Computed values

Q: What does HSE give for Cr2SeS2 (P-1)?
A: The calculated minimum direct energy gap is 0.98 eV.

Q: What does HSE give for CrP2H (R-3m)?
A: The calculated minimum direct energy gap is 0.88 eV.

Task: estimate the GGA-PBEsol result for Cs2LiAlAs2 (Ibam).
Answer: calculated minimum direct energy gap 1.60 eV

Task: estimate the r²SCAN result for VReO6 (P1).
Answer: calculated minimum direct energy gap 1.39 eV